Simulation summary

Crystal	Space group	System	Functional	Remark	Substitution energy [eV]
triclinic Cd3Tl2Sb3	P-1, triclinic	P incorporated on the Sb sublattice (next to 3 Cd and 1 Sb), substitution level 1/12	MACE-MPA-0 (machine-learned potential)	-	0.3
monoclinic Gd2ZnO4	C2/m, monoclinic	Al incorporated on the Zn sublattice, substitution level 1/4	DFT-PBEsol	-	-2.2
tetragonal ordered Cd0.5Zn0.5SiAs2	I-4, tetragonal	Au incorporated on the Zn sublattice, substitution level 1/8	optPBE-vdW	doubtful: it includes the strain energy of another functional's geometry	1.2
Sn3Br2I4	P-3m1	Sb substituting for Sn (next to 3 Br and 3 I), 1 in 12	rVV10	-	1.8
cubic GdAgCu4	F-43m, cubic	Au incorporated on the Cu sublattice, substitution level 1/16	DFT-r2SCAN	doubtful: it includes the strain energy of another functional's geometry	-0.6
rhombohedral Ta2W4Mo	R-3m, rhombohedral	Mn incorporated on the W sublattice (next to 3 Mo, 4 Ta and 7 W), substitution level 1/16	r2SCAN+rVV10	doubtful: it includes the strain energy of another functional's geometry	0.7
monoclinic Na2BiSbO4	C2, monoclinic	Cl incorporated on the O sublattice (3-fold site), substitution level 1/16	WC	doubtful: it includes the strain energy of another functional's geometry	1.7
trigonal Ca3Cu2Ni2As4	P-3m1, trigonal	La incorporated on the Ca sublattice (next to 6 As and 6 Cu), substitution level 1/9	SevenNet-0 (machine-learned potential)	-	-0.8
orthorhombic Sr2AuGe3	Fmmm, orthorhombic	Ag incorporated on the Au sublattice, substitution level 1/4	DFT-HSE06	-	0.7
monoclinic RbCuTe3	C2/c, monoclinic	Cd incorporated on the Cu sublattice, substitution level 1/6	rev-vdW-DF2	doubtful: it includes the strain energy of another functional's geometry	-0.3
trigonal ordered Pb2SnS1.5Te1.5	P3m1, trigonal	Li incorporated on the Sn sublattice (next to 3 S and 3 Te), substitution level 1/6	DFT-PBEsol	-	-0.9
hexagonal Y2RhSi3	P63/mmc, hexagonal	Ca incorporated on the Y sublattice (next to 12 Si), substitution level 1/8	DFT-r2SCAN	-	1.1
ZrPd7As2	I4/mmm	Ta substituting for Zr, 1 in 5	DFT-PBEsol	-	1.6
MgCu2Zn4	I4/mmm	Ga substituting for Mg, 1 in 4	DFT-HSE06	doubtful: it includes the strain energy of another functional's geometry	0.7
tetragonal TiNb2Si2	P4/mbm, tetragonal	In incorporated on the Si sublattice, substitution level 1/12	DFT-PBEsol	-	2.7
cubic ZrNbCo4	F-43m, cubic	W incorporated on the Zr sublattice, substitution level 1/4	DFT-r2SCAN	-	0.5